Relaxed structures from a DFT study of interstitial Ru in InAlP2 (P-4m2)

They can include metastable forms and reference structures, such as a clean host or a free molecule. Learned potentials proposed many of the starting structures, and made any amorphous part.

A periodic cell (Al12In12P24Ru, charge -1, atomic moments summing to 0.8 μB), relaxed in r2SCAN:
49
Lattice="-4.0164 -8.0328 -5.6938 4.0164 -8.0328 5.6938 -8.0328 4.0164 5.6938" pbc="T T T"
Ru -3.99 -8.004 -3.199
Al -2.068 -9.97 -2.871
Al -5.977 -6.074 -2.862
Al -2.055 -6.088 -2.893
P -2.031 -12.014 -1.589
P -2.025 -4.05 -1.591
P -5.975 -8.044 -1.477
P -2.055 -8.024 -1.469
P -6.02 -4.06 -1.521
In -3.991 -12.059 0.016
In -8.025 -8.014 0.035
In -0.017 -8.017 0.044
In -8.034 -4.024 0.013
In -3.99 -4.014 0.004
In -4.012 -8.027 0.143
P -0.008 -13.863 1.549
P -0.007 -10.068 1.541
P -4.003 -10.082 1.606
P -8.05 -6.003 1.592
P -4.011 -5.976 1.613
P -0.018 -5.979 1.554
P -0.029 -2.179 1.582
P -8.037 -2.022 1.567
P -3.997 -2.012 1.568
Al 1.983 -5.995 2.835
Al -6.013 -2.021 2.838
Al -6.025 -10.058 2.855
Al -1.987 -10.089 2.882
Al -6.03 -5.995 2.864
Al -1.999 -6 2.891
Al -1.98 -1.99 2.857
P -6.011 -12.072 4.119
P -5.988 -8.028 4.111
P -1.988 -8.048 4.145
P 1.977 -8.04 4.074
P -5.988 -0.011 4.117
P -6.038 -4.004 4.171
P -2.009 -4.003 4.192
In -8.038 -7.995 5.582
In -8.038 -0.011 5.594
In -4.002 -8.055 5.701
In 0.031 -8.047 5.707
In -4.02 -4.015 5.715
P -4.016 -6.04 7.247
P 0.025 -6.043 7.251
P -4.025 -2.007 7.269
Al -6.038 -6.062 8.517
Al -1.99 -6.041 8.518
In -4.041 -4.009 11.286

A periodic cell (Al12In12P24Ru, charge -1, atomic moments summing to 0.8 μB), relaxed in r2SCAN with forces of up to 0.18 eV/Å left:
49
Lattice="-4.0164 -8.0328 -5.6938 4.0164 -8.0328 5.6938 -8.0328 4.0164 5.6938" pbc="T T T"
Al -2.019 -10.059 -2.809
Al -6.054 -6.01 -2.8
Al -2.006 -5.985 -2.802
P -2.022 -8.023 -1.555
P -2 -3.969 -1.552
P -2.022 -12.075 -1.547
P -6.015 -8.032 -1.528
P -5.991 -4.011 -1.485
In -4.009 -12.062 0.047
In -4.006 -8.053 0.033
In -0.012 -8.029 -0.006
In -3.967 -4.017 0.029
In -11.863 -3.948 0.076
In -7.896 -3.99 0.231
P -0.074 -10.061 1.503
P -0.048 -5.989 1.497
P -0.001 -14.012 1.624
P -4.054 -10.046 1.586
P -8.02 -6.078 1.631
P -4.015 -6.035 1.58
P -3.988 -2.006 1.575
P 0.013 -1.99 1.573
P -8.01 -1.925 1.636
Al 1.947 -10.043 2.765
Al 1.95 -6.011 2.793
Al -6.078 -10.121 2.901
Al -2.033 -10.063 2.856
Al -6.014 -6.079 2.887
Al -1.997 -6.038 2.851
Al -6.002 -2.001 2.877
Al -1.987 -2.005 2.868
P 2.056 -8.036 3.986
P -5.522 -12.198 4.098
P -1.926 -8.052 4.138
P -6.054 -4.036 4.105
P -1.979 -4.023 4.142
P -6.017 0 4.133
P -5.992 -8.082 4.156
In -4.027 -4.002 5.625
In -8.022 -8.067 5.668
In 0.151 -8.051 5.669
In -3.95 -8.015 5.679
In -4.029 0.016 5.681
In -8.021 0.059 5.67
P 0.02 -6.073 7.224
P -4.073 -5.986 7.2
P -4.077 -2.023 7.215
Al -2.004 -6.047 8.517
Ru -3.573 -4.042 8.897

A periodic cell (Al12In12P24Ru, charge -2), relaxed in r2SCAN with forces of up to 0.15 eV/Å left:
49
Lattice="-4.0164 -8.0328 -5.6938 4.0164 -8.0328 5.6938 -8.0328 4.0164 5.6938" pbc="T T T"
P -3.806 -6.051 -4.017
Al -5.978 -6.033 -3.068
Al -1.995 -10.066 -2.818
P -2.052 -12.045 -1.626
P -6.017 -8.021 -1.631
P -6.023 -4.065 -1.633
P -1.956 -8.07 -1.519
P -1.955 -4.049 -1.515
In -8.025 -4.047 -0.062
In -0.058 -15.987 0.028
In -0.095 -12.158 0.04
In -4.031 -8.06 -0.049
In 0.025 -8.086 0.036
In -4.032 -4.047 -0.046
P -4.056 -10.057 1.526
P -4.044 -6.053 1.521
P -0.006 -6.05 1.542
P -8.033 -6.033 1.527
P -7.948 -2.04 1.522
P -3.991 -2.026 1.499
P -0.005 -10.096 1.559
P 0.023 -1.988 1.552
Al -6.053 -10.053 2.841
Al -2.034 -10.073 2.805
Al -6.04 -6.056 2.842
Al -2.025 -6.041 2.815
Al -5.965 -2.022 2.827
Al -1.998 -2.015 2.812
Al 1.993 -10.086 2.883
Al 1.967 -6.044 2.899
Al -9.878 -2.044 2.913
P -6.065 -12.054 4.14
P -2.072 -8.059 4.088
P 1.995 -8.087 4.081
P -6.028 -4.037 4.131
P -2.07 -4.026 4.1
P -6.016 -0.016 4.132
P -6.082 -8.056 4.154
Ru 1.739 -5.978 5.547
In -0.07 -8.048 5.629
In -4.053 -8.049 5.677
In -4.033 -4.031 5.713
In -0.091 -4.025 5.669
In -7.99 0.007 5.732
In -3.986 -0.016 5.665
P -4.047 -6.057 7.246
P -4.046 -2.014 7.247
P -0.063 -6.069 7.271
Al -2.013 -6.031 8.512

A periodic cell (Al12In12P24Ru, charge -2), relaxed in r2SCAN with forces of up to 0.15 eV/Å left:
49
Lattice="-4.0164 -8.0328 -5.6938 4.0164 -8.0328 5.6938 -8.0328 4.0164 5.6938" pbc="T T T"
In -4.047 -8.074 -5.521
Al -2.034 -10.106 -2.768
Al -2.016 -6.094 -2.792
Al -6.042 -6.01 -2.769
P -2.02 -12.116 -1.499
P -2.077 -8.084 -1.524
P -6.048 -8.028 -1.522
P -1.936 -4.123 -1.534
P -6.126 -4.007 -1.549
In -4.014 -3.05 -0.547
In -4.057 -12.005 0.005
In -0.052 -8.103 0
In -8.046 -8.027 0.033
In -4.069 -7.878 0.086
In -0.02 -4.091 0.097
In -8.045 -4.048 0.062
P -4.094 -5.765 1.43
P -0.147 -10.092 1.518
P -4.159 -9.988 1.504
P -0.012 -14.06 1.647
P -0.051 -6.122 1.62
P -8.063 -6.047 1.623
P -8.045 -2.037 1.602
P -0.03 -2.085 1.657
P -4.048 -1.915 1.727
Al -2.158 -10.087 2.783
Al -5.974 -6.021 2.832
Al -2.179 -6.042 2.785
Al -6.086 -10.045 2.887
Al 1.984 -6.099 2.902
Al -6.057 -2.012 2.93
Al -2.042 -2.039 2.945
Ru 0.125 -8.804 3.584
P -2.123 -8.065 3.999
P 2.261 -8.085 4.093
P -6.076 -12.028 4.249
P -6.001 -8.036 4.162
P -2.047 -4.072 4.169
P -6.062 -4.031 4.183
P -6.066 0.014 4.211
In -8.001 -8.087 5.722
In -3.944 -8.083 5.709
In -4.046 -4.029 5.725
In 0.058 -7.833 5.942
P -4.028 -6.058 7.236
P -4.063 -2.011 7.258
P -0.057 -5.858 7.407
Al -5.988 -6.148 8.556
Al -2.101 -5.989 8.642

A periodic cell (Al12In12P24Ru, atomic moments summing to 1.5 μB), relaxed in r2SCAN with forces of up to 0.11 eV/Å left:
49
Lattice="-4.0164 -8.0328 -5.6938 4.0164 -8.0328 5.6938 -8.0328 4.0164 5.6938" pbc="T T T"
Ru -3.711 -8.011 -3.185
Al -2.032 -9.986 -2.881
Al -6.058 -5.993 -2.832
P -2.031 -12.015 -1.586
P -5.964 -8.037 -1.556
P -2.024 -4.054 -1.581
P -6.032 -4.016 -1.507
P -2.017 -8.032 -1.424
In -4 -12.047 0.006
In -7.998 -8.028 0.014
In -8.038 -4.014 0.033
In -3.995 -4.021 0.004
In -3.998 -8.026 0.132
P -0.101 -13.918 1.542
P -4.023 -10.07 1.592
P -0.022 -10.059 1.553
P -8.039 -6.018 1.571
P -4.029 -5.986 1.605
P -0.025 -5.991 1.561
P -0.107 -2.139 1.564
P -8.043 -2.005 1.562
P -4.036 -2.018 1.561
Al 1.986 -10.073 2.841
Al -6.034 -10.05 2.848
Al 1.987 -6.002 2.843
Al -10.057 -2.06 2.806
Al -6.034 -2.016 2.844
Al -2.014 -10.061 2.876
Al -6.039 -6.008 2.867
Al -2.019 -6.014 2.883
Al -2.053 -2.057 2.875
P -5.976 -12.067 4.098
P -5.996 -8.034 4.122
P -1.994 -8.04 4.147
P 1.985 -8.04 4.103
P -5.979 -0.005 4.117
P -6.024 -4.01 4.16
P -2.029 -4.032 4.201
In -8.031 -7.983 5.6
In -8.014 -0.032 5.602
In -4.003 -8.038 5.697
In 0.021 -8.048 5.706
In -4.03 -4.023 5.735
In -7.977 -4.004 5.752
P -0.009 -6.034 7.235
P -4.035 -6.041 7.259
P -4.028 -2.004 7.265
Al -2.007 -6.042 8.51
In -3.979 -4.025 11.249

A periodic cell (Al12In12P24Ru, charge -2), relaxed in r2SCAN with forces of up to 0.19 eV/Å left:
49
Lattice="-4.0164 -8.0328 -5.6938 4.0164 -8.0328 5.6938 -8.0328 4.0164 5.6938" pbc="T T T"
Ru -4.024 -7.821 -3.038
Al -2.103 -9.95 -2.867
Al -5.911 -6.111 -2.865
Al -2.106 -6.1 -2.87
P -2.055 -12.004 -1.606
P -2.012 -4.063 -1.582
P -6.036 -8.117 -1.501
P -1.967 -8.059 -1.471
P -6.023 -4.081 -1.548
In -0.015 -15.965 -0.017
In -3.994 -12.085 0.027
In -8.021 -8.023 0.039
In -4.009 -8.035 0.019
In -8.027 -4.021 0.004
In -3.998 -4.026 -0.023
In 0.012 -8.006 0.061
P 0.012 -13.814 1.453
P -0.046 -2.057 1.53
P -4.004 -10.069 1.57
P 0.012 -10.047 1.558
P -8.066 -6.008 1.584
P -4.013 -6.012 1.56
P -0.013 -5.98 1.574
P -8.056 -2.031 1.581
P -4.008 -2.036 1.557
Al -6.025 -6.004 2.832
Al -6.022 -2.026 2.835
Al -6.014 -10.067 2.854
Al -1.993 -10.104 2.862
Al 2.006 -10.081 2.852
Al -2.015 -6.042 2.875
Al 1.984 -6.015 2.864
Al -1.985 -2.024 2.856
P -6.023 -12.073 4.138
P -1.999 -8.075 4.148
P -5.984 -8.021 4.096
P 1.999 -8.048 4.109
P -6.004 -0.024 4.135
P -6.021 -4.017 4.161
P -2.003 -4.047 4.174
In -8.048 -7.936 5.555
In -8.043 0.023 5.649
In -4.015 -8.068 5.714
In 0.029 -8.054 5.713
In -4.007 -4.019 5.712
P 0.044 -6.058 7.274
P -4.008 -6.042 7.257
P -4.028 -2.02 7.281
Al -1.978 -6.047 8.539

A periodic cell (Al12In12P24Ru, charge -1, atomic moments summing to 0.8 μB), relaxed in r2SCAN with forces of up to 0.16 eV/Å left:
49
Lattice="-4.0164 -8.0328 -5.6938 4.0164 -8.0328 5.6938 -8.0328 4.0164 5.6938" pbc="T T T"
Al -6.051 -6.016 -2.857
Al -1.994 -10.085 -2.826
P -6.017 -8.038 -1.559
P -1.983 -4.089 -1.597
P -6.027 -4.015 -1.558
P -1.995 -12.092 -1.529
P -2 -8.092 -1.529
In -4.006 -12.041 0.03
In -4.014 -8.034 0.011
In -7.993 -4.083 0.025
In -3.981 -4.003 -0.046
In -0.064 -0.105 0.068
P 0.003 -10.103 1.547
P -3.992 -5.988 1.522
P -3.979 -2.006 1.537
P -0.048 -14.139 1.612
P -4.036 -10.028 1.58
P -8.031 -6.053 1.554
P 0.003 -6.078 1.562
P -7.975 -2.067 1.591
P 0.013 -2.108 1.576
Al 2.006 -10.092 2.842
Al -2.012 -10.044 2.84
Al -6.004 -5.903 2.795
Al -10.03 -2.12 2.804
Al -5.987 -1.949 2.83
Al -6.03 -9.976 2.942
Al 2.012 -6.056 2.86
Al -2.008 -6.033 2.856
Al -1.992 -2.026 2.856
P -6.025 -7.878 4.022
P 2 -8.078 4.141
P -2.033 -8.045 4.145
P -6.007 -3.948 4.141
P -6.051 -12.003 4.153
P -2.002 -4.027 4.161
P -6.004 0.031 4.153
In -7.962 -8.102 5.667
In -4.094 -8.077 5.668
In -0.016 -8.023 5.691
In -8.017 -4.075 5.697
In -4.009 -4.033 5.721
In -8.031 -0.074 5.679
In -3.998 -0.03 5.707
Ru -6.042 -10.228 5.945
P -4.03 -6.057 7.243
P -0.038 -6.022 7.263
P -4.008 -2.019 7.274
Al -2.036 -5.984 8.574

A periodic cell (Al24In24P48Ru, charge +2), relaxed in r2SCAN:
97
Lattice="0 8.0328 11.3876 8.0328 -12.0491 0 8.0328 12.0491 0" pbc="T T T"
In 8.07 -8.077 0.021
In 3.988 -3.987 0.019
In 8.04 -4.041 0.017
In 12.051 -4.036 0.018
In 8.091 -0.003 0.04
In 11.999 -0.003 0.04
In 3.99 3.975 0.019
In 8.041 4.027 0.019
In 12.047 4.025 0.019
In 8.072 8.065 0.019
P 8.116 -10.152 1.592
P 8.036 -6.063 1.563
P 8.024 -2.026 1.562
P 12.063 -2.022 1.565
P 3.941 -1.917 1.589
Ru 1.999 -0.004 1.574
P 3.94 1.907 1.593
P 8.024 2.014 1.568
P 12.066 2.013 1.568
P 4.021 5.989 1.561
P 12.053 6.048 1.562
P 8.034 6.05 1.563
P 8.113 10.142 1.588
Al 10.043 5.988 2.849
Al 6.027 -6.033 2.857
Al 10.044 -6.003 2.852
Al 6.017 -1.979 2.866
Al 10.041 -2.013 2.861
Al 6.017 1.97 2.872
Al 10.043 1.995 2.86
Al 14.07 1.966 2.873
Al 6.025 6.019 2.857
Al 6.035 10.073 2.869
Al 2.011 2.138 2.977
Al 10.044 9.904 2.976
P 6.021 -4.009 4.131
P 2.009 -0.005 4.094
P 6.017 3.998 4.138
P 10.045 3.992 4.144
P 14.075 3.997 4.136
P 6.036 8.043 4.132
P 10.046 -4.012 4.153
P 6.063 -0.006 4.174
P 10.044 -0.009 4.156
P 14.021 -0.008 4.181
P 2.014 4.095 4.229
P 10.044 7.941 4.217
In 8.03 -4.012 5.688
In 4.049 0.01 5.676
In 8.066 -0.003 5.74
In 12.017 -0.005 5.745
In 4.051 4.026 5.744
In 8.034 3.992 5.686
In 12.056 3.988 5.684
In 16.042 4.028 5.74
In 4.027 8.035 5.691
In 8.006 8.015 5.726
In 12.084 8.013 5.726
In 8.003 12.059 5.679
P 8.037 5.993 7.243
P 12.05 5.99 7.242
P 8.049 10.054 7.226
P 12.034 10.055 7.223
P 8.036 -6.001 7.27
P 8.04 -2.029 7.269
P 4.019 1.994 7.257
P 8.027 2.011 7.272
P 12.061 2.012 7.275
P 4.023 6.044 7.273
P 4.014 10.018 7.273
P 8.033 14.046 7.255
Al 6.006 -1.968 8.515
Al 6.043 5.981 8.534
Al 10.043 6.007 8.544
Al 14.044 5.982 8.528
Al 10.04 10.047 8.544
Al 6.044 10.077 8.522
Al 10.04 14.035 8.547
Al 10.041 -2.006 8.571
Al 6.024 1.994 8.578
Al 10.042 2.021 8.552
Al 2.011 6.015 8.568
Al 6.032 14.048 8.578
P 10.045 -0.002 9.839
P 2.014 4.007 9.834
P 6.163 8.031 9.77
P 10.046 8.028 9.824
P 13.921 8.035 9.76
P 6.039 -0.018 9.879
P 6.014 4.012 9.877
P 10.046 4.013 9.854
P 14.076 4.019 9.876
P 2.014 8.029 9.928
P 6.018 12.035 9.876
P 10.044 12.041 9.851
In 4.205 8.03 11.24
In 15.88 8.031 11.224

A periodic cell (Al24In24P48Ru, atomic moments summing to 1.7 μB), relaxed in r2SCAN:
97
Lattice="0 8.0328 11.3876 8.0328 -12.0491 0 8.0328 12.0491 0" pbc="T T T"
In 8.052 -8.069 0.023
In 4.008 -3.987 0.022
In 8.036 -4.023 0.015
In 12.056 -4.022 0.012
In 8.063 -0.004 0.024
In 12.03 -0.002 0.025
In 4.011 3.986 0.019
In 8.037 4.018 0.007
In 12.059 4.019 0.005
In 8.051 8.06 0.023
P 8.062 -10.081 1.575
P 8.042 -6.04 1.556
P 3.997 -1.977 1.577
P 8.037 -2.013 1.565
P 12.051 -2.013 1.562
Ru 2.003 0.001 1.631
P 4.001 1.978 1.577
P 8.04 2.008 1.557
P 12.054 2.01 1.557
P 4.018 6.012 1.554
P 8.041 6.029 1.553
P 12.05 6.03 1.552
P 8.056 10.072 1.575
Al 6.027 -6.029 2.845
Al 6.016 -1.997 2.848
Al 6.021 1.994 2.844
Al 14.072 1.993 2.842
Al 6.029 6.021 2.846
Al 10.045 6.002 2.85
Al 6.036 10.05 2.847
Al 10.045 -6.009 2.854
Al 10.044 -2.005 2.861
Al 10.046 2.002 2.853
Al 2.014 2.088 2.939
Al 10.042 9.961 2.94
P 6.028 -4.017 4.134
P 6.04 0.001 4.147
P 14.057 -0.001 4.145
P 6.034 4.009 4.134
P 10.048 4.002 4.147
P 14.065 4.008 4.133
P 6.03 8.032 4.136
P 10.046 -4.01 4.152
P 2.01 0 4.182
P 10.048 0.001 4.151
P 2.016 4.065 4.195
P 10.046 7.977 4.19
In 8.031 -4.015 5.692
In 4.033 0.006 5.695
In 8.038 0.005 5.699
In 12.059 0.006 5.697
In 4.049 4.01 5.713
In 8.037 4.005 5.692
In 12.059 4.004 5.689
In 16.048 4.01 5.712
In 4.027 8.035 5.694
In 8.017 8.027 5.713
In 12.075 8.029 5.713
In 8.025 12.054 5.699
P 8.027 -6.024 7.246
P 8.033 -2.007 7.242
P 4.03 6.025 7.247
P 8.041 6.01 7.247
P 12.049 6.009 7.245
P 4.025 10.045 7.242
P 12.05 10.045 7.247
P 4.028 2.003 7.262
P 8.039 2.007 7.256
P 12.052 2.008 7.254
P 8.04 10.042 7.25
P 8.031 14.054 7.262
Al 6.021 -1.987 8.53
Al 10.044 -2.001 8.525
Al 2.011 6.014 8.526
Al 6.036 5.998 8.536
Al 14.05 5.997 8.534
Al 10.045 10.046 8.549
Al 6.033 10.06 8.532
Al 6.032 2.008 8.558
Al 10.045 2.004 8.554
Al 10.044 6.01 8.55
Al 6.024 14.057 8.558
Al 10.045 14.059 8.55
P 10.047 -0.009 9.839
P 2.013 4.021 9.839
P 2.015 8.031 9.786
P 6.095 8.029 9.801
P 10.047 8.029 9.833
P 13.994 8.031 9.795
P 10.048 12.052 9.845
P 6.04 -0.002 9.85
P 6.026 4.014 9.857
P 10.045 4.008 9.852
P 14.069 4.014 9.856
P 6.025 12.047 9.85
In 4.102 8.033 11.279
In 15.986 8.028 11.27

A periodic cell (Al24In24P48Ru, charge -2), relaxed in r2SCAN:
97
Lattice="0 8.0328 11.3876 8.0328 -12.0491 0 8.0328 12.0491 0" pbc="T T T"
In 4.012 -4.039 0.012
In 8.03 -4.034 0.012
In 12.043 -4.03 0.01
In 4.003 -0.057 0.047
In 8.015 -0.007 0.009
In 12.053 -0.004 0.008
In 3.927 3.961 -0.001
In 12.066 4.001 0
In 8.027 8.011 0.01
In 8.025 12.003 0.064
Ru 1.993 1.811 0.244
P 8.042 -6.052 1.539
P 3.997 6.004 1.54
P 7.967 -10.053 1.62
P 4.016 -2.057 1.585
P 8.03 -2.018 1.562
P 12.036 -2.016 1.561
P 4.071 1.98 1.598
P 8.048 1.999 1.558
P 12.019 1.999 1.56
P 8.022 6.004 1.561
P 12.048 6.004 1.563
P 8.015 9.99 1.586
Al 6.04 -6.038 2.845
Al 2.005 1.96 2.779
Al 6.021 1.992 2.824
Al 14.042 1.992 2.827
Al 5.995 6.014 2.846
Al 10.034 -6.042 2.856
Al 6.025 -2.019 2.871
Al 10.032 -2.015 2.872
Al 10.033 1.998 2.864
Al 10.033 6.011 2.856
Al 6.006 10.029 2.871
Al 10.031 10.036 2.868
P 2.006 3.98 4.107
P 6.013 4.009 4.129
P 14.057 4.008 4.131
P 6.043 -4.031 4.162
P 10.036 -4.027 4.165
P 2.003 -0.014 4.155
P 6.032 -0.008 4.159
P 10.038 -0.007 4.171
P 14.035 -0.009 4.156
P 10.037 4.013 4.155
P 5.995 8.018 4.163
P 10.036 8.018 4.16
In 8.04 -4.014 5.744
In 4.01 -0.007 5.695
In 8.029 -0.012 5.731
In 12.046 -0.017 5.736
In 0.014 4.013 5.668
In 3.993 4.015 5.672
In 8.006 4.04 5.679
In 12.066 4.038 5.685
In 3.998 8.034 5.746
In 8.016 8.035 5.701
In 12.056 8.036 5.7
In 8.026 12.042 5.691
P 4.013 2.008 7.243
P 8.015 2.04 7.227
P 12.054 2.037 7.229
P 8.024 14.056 7.241
P 8.038 -6.048 7.258
P 8.051 -2.007 7.293
P 3.997 6.002 7.261
P 8.021 6.029 7.254
P 12.046 6.033 7.255
P 3.986 10.038 7.299
P 8.015 10.037 7.259
P 12.052 10.037 7.26
Al 6.02 1.998 8.548
Al 10.034 2.107 8.501
Al 10.033 6.062 8.545
Al 10.031 10.048 8.544
Al 6.016 14.048 8.546
Al 10.033 14.048 8.538
Al 6.033 -2.011 8.563
Al 1.999 6.037 8.592
Al 6.005 6.027 8.552
Al 14.062 6.029 8.551
Al 6.003 10.037 8.563
Al 10.032 -1.98 8.686
P 10.038 0.141 9.729
P 2.004 3.995 9.85
P 6.021 4.01 9.843
P 14.052 4.011 9.841
P 10.036 4.073 9.842
P 1.995 8.006 9.816
P 10.034 8.052 9.85
P 10.037 12.049 9.847
P 6.055 -0.004 9.853
P 6.002 8.023 9.854
P 14.069 8.025 9.856
P 5.988 12.046 9.851
In 8.118 -0.064 11.385
In 8.007 12.034 11.386

A periodic cell (Al24In24P48Ru, charge -1, atomic moments summing to 0.7 μB), relaxed in r2SCAN:
97
Lattice="0 8.0328 11.3876 8.0328 -12.0491 0 8.0328 12.0491 0" pbc="T T T"
In 4.019 -4.003 0.003
In 8.035 -4.009 0
In 12.05 -3.997 0.008
In 3.995 -0.002 0.006
In 12.066 0.001 0.014
In 12.057 4.01 0.004
P 8.029 -6.039 1.522
P 8.028 -2.004 1.55
P 4.028 2.011 1.536
P 8.037 2.022 1.538
P 4.011 6.031 1.542
P 12.048 6.027 1.541
P 8.028 6.064 1.525
P 8.017 -9.826 1.57
P 4.012 -2.004 1.55
P 12.041 -1.999 1.563
P 12.057 2.005 1.554
P 7.993 9.884 1.599
Ru 8.215 12.101 2.499
Al 6.025 -6.04 2.838
Al 10.03 -6.042 2.839
Al 6.014 -2.003 2.839
Al 10.033 -2.003 2.844
Al 1.995 1.97 2.792
Al 6.025 2.011 2.83
Al 10.045 2.013 2.834
Al 14.095 1.981 2.823
Al 6.022 6.041 2.838
Al 10.033 6.057 2.838
Al 10.007 10.1 2.806
Al 6.029 10.043 2.852
P 6.026 -4.019 4.128
P 10.03 -4.02 4.131
P 6.024 0.006 4.135
P 10.032 0.006 4.137
P 2.015 3.998 4.122
P 6.034 4.022 4.121
P 10.037 4.031 4.121
P 14.05 4.004 4.136
P 10.042 8.066 4.127
P 14.097 -0.005 4.171
P 6.009 8.03 4.157
P 10.006 12.055 4.21
In 8.038 -8.037 5.661
In 8.026 -4.018 5.687
In 4.014 0.001 5.698
In 8.028 0.014 5.686
In 12.057 0.01 5.674
In 4.007 4.028 5.658
In 8.036 4.033 5.679
In 12.054 4.036 5.674
In 4.009 8.027 5.692
In 8.04 8.037 5.672
In 12.032 8.036 5.67
In 8.035 12.046 5.798
P 8.031 -6.033 7.23
P 8.03 -2.002 7.232
P 4.018 2.032 7.222
P 8.029 2.027 7.236
P 12.041 2.024 7.217
P 4.027 6.017 7.229
P 8.031 6.034 7.24
P 12.037 6.037 7.23
P 4.027 10.045 7.226
P 12.045 10.028 7.237
P 8.028 10 7.282
P 8.026 14.097 7.274
Al 6.014 -2.007 8.518
Al 10.051 -2.001 8.505
Al 6.008 2.032 8.519
Al 10.048 2.029 8.518
Al 2.017 6.021 8.504
Al 6.022 6.032 8.537
Al 10.039 6.034 8.535
Al 14.046 6.034 8.514
Al 6.015 10.032 8.55
Al 10.046 10.032 8.549
Al 6.001 14.067 8.528
Al 10.054 14.062 8.531
P 5.993 0.016 9.784
P 10.076 0.016 9.785
P 2.036 4.023 9.806
P 6.03 4.026 9.832
P 10.042 4.026 9.831
P 14.023 4.025 9.801
P 2.035 8.032 9.774
P 6.017 8.03 9.843
P 10.049 8.029 9.846
P 14.053 8.038 9.815
P 6.025 12.056 9.824
P 10.045 12.051 9.83
In 8.06 -3.999 11.301
In 8.036 0.037 11.268
In 8.029 16.079 11.295
In 8.032 8.039 11.384
In 4.019 12.052 11.386
In 8.033 12.07 11.383

A periodic cell (Al24In24P48Ru, charge +1, atomic moments summing to 0.8 μB), relaxed in r2SCAN:
97
Lattice="0 8.0328 11.3876 8.0328 -12.0491 0 8.0328 12.0491 0" pbc="T T T"
In 8.084 -8.097 0.027
In 3.984 -3.959 0.024
In 8.042 -4.031 0.026
In 12.053 -4.027 0.027
In 8.07 -0.005 0.032
In 12.026 -0.004 0.032
In 3.984 3.96 0.024
In 8.04 4.026 0.019
In 12.056 4.026 0.018
In 8.077 8.093 0.024
P 8.135 -10.151 1.591
P 8.042 -6.064 1.557
P 8.02 -2.017 1.571
P 12.068 -2.013 1.573
P 3.925 -1.912 1.593
Ru 2.006 -0.001 1.638
P 3.931 1.91 1.587
P 8.024 2.01 1.564
P 12.07 2.011 1.565
P 4.02 5.99 1.557
P 8.042 6.056 1.551
P 12.05 6.056 1.551
P 8.128 10.14 1.596
Al 6.026 -6.028 2.845
Al 6 1.965 2.848
Al 14.094 1.962 2.847
Al 6.032 6.021 2.845
Al 10.045 6.004 2.849
Al 10.046 -6.011 2.854
Al 5.994 -1.968 2.854
Al 10.043 -2.003 2.859
Al 10.045 2.001 2.852
Al 6.057 10.079 2.856
Al 2.017 2.093 3.018
Al 10.042 9.954 3.024
P 6.013 -4.004 4.119
P 10.047 -4.009 4.146
P 6.031 3.994 4.117
P 10.048 4.002 4.14
P 14.067 3.994 4.115
P 6.049 8.045 4.12
P 2.014 0 4.228
P 6.03 0.002 4.173
P 10.048 0.003 4.153
P 14.063 -0.001 4.174
P 2.016 4.083 4.227
P 10.046 7.955 4.224
In 8.022 -4.01 5.672
In 4.045 0.008 5.74
In 8.045 0.018 5.709
In 12.05 0.019 5.71
In 4.067 4.005 5.72
In 8.035 3.998 5.683
In 12.062 3.996 5.68
In 16.031 4.006 5.718
In 4.038 8.039 5.673
In 8.009 8.018 5.731
In 12.085 8.018 5.729
In 8.016 12.055 5.741
P 8.013 -6.018 7.229
P 8.022 -2.008 7.228
P 4.05 6.029 7.23
P 8.039 5.995 7.248
P 12.054 5.994 7.245
P 4.04 10.042 7.229
P 4.038 2.012 7.286
P 8.031 2.017 7.268
P 12.062 2.018 7.269
P 8.039 10.034 7.262
P 12.052 10.036 7.26
P 8.023 14.061 7.283
Al 6.023 -1.981 8.536
Al 10.046 -1.984 8.478
Al 2.013 5.996 8.471
Al 6.042 5.991 8.539
Al 10.046 6.009 8.548
Al 14.049 5.992 8.535
Al 6.034 10.066 8.54
Al 6.037 2.007 8.592
Al 10.045 2.018 8.552
Al 10.044 10.038 8.558
Al 6.023 14.059 8.59
Al 10.045 14.051 8.558
P 2.017 8.028 9.706
P 10.049 -0.014 9.82
P 2.015 4.031 9.822
P 6.114 8.028 9.797
P 10.049 8.023 9.838
P 13.979 8.03 9.791
P 6.052 -0.013 9.882
P 6.019 4.023 9.885
P 10.049 4.013 9.858
P 14.075 4.027 9.883
P 6.015 12.039 9.878
P 10.048 12.045 9.853
In 7.986 -4.026 11.189
In 4.076 8.027 11.198

A periodic cell (Al12In12P24Ru, atomic moments summing to 1.5 μB), relaxed in r2SCAN with forces of up to 0.24 eV/Å left:
49
Lattice="-4.0164 -8.0328 -5.6938 4.0164 -8.0328 5.6938 -8.0328 4.0164 5.6938" pbc="T T T"
Al -6.025 -6 -2.842
Al -2.02 -6.014 -2.838
P -6.01 -8.015 -1.573
P -2.022 -8.025 -1.569
P -6.016 -3.994 -1.558
P -2.006 -4.001 -1.56
P -2.318 -12.056 -1.427
In -4.017 -8.01 -0.009
In -0.028 -8.025 -0.016
In -8.042 -3.987 -0.04
In -4.006 -3.982 -0.004
In -0.018 -4.007 0.029
In -0.031 -12.012 0.076
P -7.984 -6.007 1.522
P -3.977 -5.994 1.528
P 0.002 -6.028 1.544
P -8.055 -1.999 1.544
P 0.004 -1.979 1.541
P -0.007 -14.044 1.562
P -4.018 -9.978 1.596
P -0.004 -9.998 1.577
P -4.02 -1.977 1.551
Al -10.038 -6.012 2.837
Al -5.985 -5.983 2.808
Al -1.991 -6.012 2.84
Al -6.038 -1.987 2.83
Al -1.996 -1.983 2.833
Al -6.027 -10.007 2.86
Al -2.004 -10.012 2.864
Al 2.002 -10.018 2.863
Ru -8.487 -8.007 3.097
P -6.053 -12.024 4.14
P -6.037 -7.983 4.098
P 1.993 -8.011 4.139
P -6.067 -3.992 4.114
P -2.045 -3.996 4.125
P -6.065 0.004 4.144
P -2.032 -8.004 4.152
In -4.065 -4.007 5.641
In -4.024 0.017 5.635
In -4.042 -8.008 5.714
In -0.011 -8 5.69
In 3.989 -8.005 5.693
In -0.213 -3.988 5.867
P -4.04 -5.984 7.245
P -3.975 -2.005 7.221
P -0.038 -6.037 7.306
Al -6.021 -1.997 8.529
Al -2.05 -6.016 8.571
